zirconium trisulfide (No. 11), indium-for-zirconium substitution, 1 out of 8 by rVV10 => net spin moment of the cell 1 μB, largest spin moment on one atom 0.137 μB
wolframite-type nickel molybdate, tantalum-for-molybdenum substitution, 1 out of 4 by r2SCAN meta-GGA (remark: doubtful) => net spin moment of the cell 7.01 μB
Y<sub>2</sub>OS<sub>2</sub> (No. 14), phosphorus-for-sulfur substitution (5-fold site), 1 out of 16 by GGA-PBEsol => net spin moment of the cell 1 μB, largest spin moment on one atom 0.449 μB
Rb<sub>2</sub>Mn<sub>3</sub>S<sub>4</sub> (No. 72), neutral manganese vacancy (site 2 of 2), periodic cell with 36 atoms by r2SCAN+rVV10 (remark: not the ground state) => net spin moment of the cell 53 μB, largest spin moment on one atom 4.328 μB
orthorhombic iron disilicide, iridium-for-silicon substitution (site 2 of 2), 1 out of 16 by GGA-PBEsol => net spin moment of the cell 1 μB, largest spin moment on one atom 0.475 μB
MgFePd6 (P4/mmm), Ag substituting for Mg, 1 in 4 by r2SCAN meta-GGA (remark: doubtful) => net spin moment of the cell 18.84 μB
Hf2ZrTiO8 (P-42m), V substituting for Ti, 1 in 4 by SCAN+rVV10 => net spin moment of the cell 1.001 μB, largest spin moment on one atom 0.959 μB
tetragonal SiS2 (I-42d), In substituting for Si, 1 in 16 by DD-r2SCANH => net spin moment of the cell 1 μB, largest spin moment on one atom 0.114 μB
YSc<sub>3</sub>Al<sub>2</sub>N<sub>6</sub> (No. 10), neutral aluminum vacancy, periodic cell with 24 atoms by BLYP (remark: doubtful: the moment doesn't fit the electron count, so bands are partly filled on this k-mesh) => net spin moment of the cell 2.12 μB, largest spin moment on one atom 0.498 μB
Ba2In2O5 (Ima2), Zn substituting for In (6-fold site), 1 in 8 by r2SCAN meta-GGA (remark: doubtful: the moment doesn't fit the electron count, so bands are partly filled on this k-mesh) => net spin moment of the cell 0.667 μB, largest spin moment on one atom 0.109 μB
potassium tetrafluoropalladate(II) (No. 123), neutral palladium vacancy, periodic cell with 28 atoms by DFT-LDA (remark: doubtful: the moment doesn't fit the electron count, so bands are partly filled on this k-mesh) => net spin moment of the cell 0.729 μB, largest spin moment on one atom 0.185 μB
LiFeTi<sub>2</sub>O<sub>6</sub> (No. 146), neutral oxygen vacancy (site 1 of 2), periodic cell with 40 atoms by GGA-PBEsol (remark: not the ground state) => net spin moment of the cell 18 μB, largest spin moment on one atom 3.702 μB